Lu_Ca (site 1 of 2) in NaCa2AgBr6 in R3, No. 146 (1 in every 6 substituted) was studied in r2SCAN meta-GGA, where its substitution energy equals 2.36 eV.
Within HSE06 hybrid DFT, the (11-20) face of AcGaF6 in R-3m, No. 166 (thickness t = 7.1 Å) is found to have a mean nearest-neighbour distance of 1.982 Å, a separation of the film's two opposite outermost atomic planes of 6.141 Å and a closest atom–atom distance of 1.856 Å.
Ti2V6C4AsP3 in Cm was studied in DFT (PBEsol), where its mixing energy relative to TiV3C2P2 and TiV3C2As2 in the P3m1 structure equals 6.100 meV per atom.
Within DFT (PBEsol), Sr substituting for Ca in CaPdF4 in I4/mcm (1 in 4) is found to have a substitution energy of -0.08 eV.
Within r2SCAN meta-GGA, Sc_Ta (next to 3 S and 3 Se) in Hf2Ta2SSe7 in P3m1, No. 156 (1 in every 6 substituted) is found to have a density of electronic states g(E) within roughly 0.4 eV on either side of the Fermi level of 0.316 states/eV per atom.
Cu2CoIrS4 in Pm was studied in r2SCAN meta-GGA (remark: doubtful), where its electron band mass equals 0.52 m0.
Within HSE06 hybrid DFT, a (0001) slab of Fe (t ≈ 8 Å, outermost Fe atoms replaced with Ni) (remark: doubtful) is found to have a work function Φ of 4.35 eV.
A neutral Zr vacancy in CrTi2ZrN4 in I4/mmm (32-atom cell, from the pure elements) was studied in AM05 (remark: doubtful: it includes the strain energy of another functional's geometry), where its E_f equals 4.30 eV.
Within HSE12s, the (110) face of BSi2P in I-42d, No. 122 (thickness t = 8.8 Å) (remark: doubtful: the run may have ended in a false, metastable or unconverged electronic or spin state) is found to have a work function Φ of 4.74 eV.
Within HSE06+D3(BJ), O_S in 1T-TaS2 in P-3m1, No. 164 (x_O = 12.5%) is found to have a density of electronic states g(E) within roughly 0.4 eV on either side of the Fermi level of 0.328 states/eV per atom.
Within PBEsol+DMFT, Mn3N2 in P4/mmm, No. 123 is found to have a maximum dynamically screened moment of a d shell in the paramagnetic state of 4.179 μB and a largest instantaneous d-electron local moment of 4.287 μB.
Os_Fe (next to 3 Co, 7 Fe and 4 Ga) in Fe4CoGa2 in R-3m, No. 166 (1 in every 16 substituted) was studied in r²SCAN+rVV10 (remark: doubtful: it includes the strain energy of another functional's geometry), where its substitution energy equals 0.35 eV.
Within vdW-DF3-opt1, hexagonal GeSb4Te7 in P-3m1 is found to have a calculated E_gap (HOMO-LUMO) of 0.190 eV.
Within DFT (PBEsol), a (101) slab of NbIr (t ≈ 9 Å, outermost Nb atoms replaced with V) is found to have a mean nearest-neighbour distance of 2.594 Å, a thickness t measured between outermost atomic centres of 6.590 Å and a separation between a replacement atom and the closest atom in the rest of the thin film of 2.547 Å.
Within HSE06 hybrid DFT, the (100) face of Tl2HgGeTe4 in I-42m, No. 121 (thickness t = 8.3 Å) is found to have a mean nearest-neighbour distance of 2.805 Å, a separation of the film's two opposite outermost atomic planes of 7.250 Å and a closest atom–atom distance of 2.594 Å.
The (10-10) face of Ba2NiF6 in P-3m1, No. 164 (thickness t = 9.9 Å) was studied in r2SCAN meta-GGA, where its largest atomic spin magnetic moment equals 1.740 μB.
Hf substituting for Nb (site 5 of 7) in Nb13Pd3 in Amm2 (1 in 26) was studied in PET-OMAD-S (machine-learned potential), where its substitution energy equals -0.08 eV.
As measured, Fe0.5Ni0.5 (alloy, Fm-3m) has an ordered moment of 2.6 μB (for Fe, neutron diffraction and magnetometry). NiFe in I4_1/amd, No. 141 was studied in r2SCAN meta-GGA, where its density of electronic states g(E) within roughly 0.2 eV on either side of the Fermi level equals 0.785 states/eV per atom, its ⟨vF⟩ equals 3.358 10⁵ m/s, its spin polarization near the Fermi level equals -65.73 % and its largest atomic spin magnetic moment equals 3.041 μB.
Within PBEsol+DMFT, CoPt2 in I4_1/amd, No. 141 is found to have a maximum dynamically screened moment of a d shell in the paramagnetic state of 1.486 μB, a largest instantaneous d-electron local moment of 1.878 μB and a ratio of the quasiparticle effective mass to the band mass of 2.973.
Within DFT-LDA, a neutral In vacancy (site 4 of 5) in In7GaTe8 in C2 (32-atom cell, from the pure elements) (remark: doubtful: it includes the strain energy of another functional's geometry) is found to have an E_f of 0.40 eV.
Si_i[0] in PdSi2P3 in Imm2, No. 44 (30-atom host supercell) was studied in HISS (remark: doubtful: the average over energy may be far from the value at the Fermi level itself, and can even change the other way), where its density of electronic states g(E) within roughly 0.4 eV on either side of the Fermi level equals 0.101 states/eV per atom.
The (11-20) face of hexagonal CsVCl3 (thickness t = 14.4 Å) was studied in HSEsol (remark: not the ground state), where its electron affinity χ equals 1.97 eV.
Within PET-OMat-S (machine-learned potential), LaScNiS3 in P2_1/m, No. 11 is found to have a Hill shear modulus of 41.43 GPa, an isotropic Young's modulus in the Voigt–Reuss–Hill (VRH) scheme of 106.0 GPa, a Poisson's ratio (Voigt–Reuss–Hill average) of 0.280, a polycrystalline longitudinal sound velocity of 5.348 km s⁻¹, a transverse wave speed cT in a polycrystalline solid of 2.957 km s⁻¹ and an elastic Debye temperature θD of 362.7 K.
Within rVV10, a sheet of SnAt2 in P63mc (3 layers) is found to have an electron affinity χ of 4.26 eV.
Within PBEsol+DMFT, the (110) face of VMnRuZn in F-43m, No. 216 (thickness t = 8.3 Å) is found to have a maximum dynamically screened moment of a d shell in the paramagnetic state of 3.568 μB and a largest instantaneous d-electron local moment of 3.701 μB.
Within DFT (PBEsol), Va_O[0] in CsMnO6At in P312, No. 149 (27-atom cell, μi = μi(pure element)) is found to have an E_f of -0.14 eV.
Within r2SCAN meta-GGA, MgZn5STe2Se3 in Pm, No. 6 is found to have a hole effective mass mh* harmonically averaged over directions of 0.301 m0 and a mixing energy relative to MgZn5SSe5 and MgZn5STe5 in the Pm structure of 3.397 meV per atom.
The (100) face of KLiZnTe2 in C2/m, No. 12 (thickness t = 12.0 Å) was studied in HSE12, where its electron affinity χ equals 2.17 eV.
Mg_Ir in A15 Cr3Ir (x_Mg = 25%) was studied in HSE06 hybrid DFT, where its density of electronic states g(E) within roughly 0.4 eV on either side of the Fermi level equals 0.654 states/eV per atom.
Within HSEsol, a (100) film of RbIn4I5 (about 11 Å thick ({310} on the underlying cubic axes), with Li for the outermost In) is found to have an ionisation energy of 5.04 eV.
Zr3S in Cmcm, No. 63 was studied in PET-MAD-S 1.6 (machine-learned potential), where its V/N equals 19.7 Å^3/atom.
CdHgZnSe3 in Cm, No. 8 was studied in Stillinger-Weber (force field), where its softest optical mode frequency at q = 0 (negative if unstable) equals 68.00 cm^-1.